Compound & Symmetry & Case & Method & Cutoff frequency for 50% of the phonon heat transport [cm^-1] & Cutoff frequency for 90% of the phonon heat transport [cm^-1] \\
\hline
Cu$_{2}$MnSiTe$_{4}$ & I-42m, no. 121 & at 600 kelvin & r²SCAN+rVV10 & 30 & 74 \\